Calculated properties

GeSi4C5 (space group I-4m2) | GGA-PBEsol | E_f -0.14 eV atom⁻¹
TiSnPt2Se8 (space group P2/m) | r2SCAN+rVV10 | E_f -0.62 eV atom⁻¹
BSiPN4 (space group R3) | MACE-MPA-0 (machine-learned potential) | E_f -0.86 eV atom⁻¹
RuNi3Si2 (space group P4mm) | MACE-MPA-0 (machine-learned potential) | E_f -0.48 eV atom⁻¹
LuIr3B2 (space group P6/mmm) | MACE-MPA-0 (machine-learned potential) | E_f -0.70 eV atom⁻¹
K2N3Br (space group P4/mbm) | PET-OMat-S (machine-learned potential) | E_f -0.76 eV atom⁻¹
Sc2HfO5 (space group C2/c) | r2SCAN meta-GGA | E_f -3.80 eV atom⁻¹
LaPtSi2 (space group R-3m) | vdW-DF3-opt1 (remark: doubtful: it includes the strain energy of another functional's geometry) | E_f -0.95 eV atom⁻¹
Li6Au2IBr3 (space group C2) | HSE06 hybrid DFT (remark: doubtful: it includes the strain energy of another functional's geometry) | E_f -1.10 eV atom⁻¹
Zr2As (space group P-62m) | LAK | E_f -0.91 eV atom⁻¹
V2Ir3Ga (space group P4/mmm) | MACE-MPA-0 (machine-learned potential) | E_f -0.48 eV atom⁻¹
Ti2RhAl3 (space group P3m1) | HSE06 hybrid DFT | E_f -0.40 eV atom⁻¹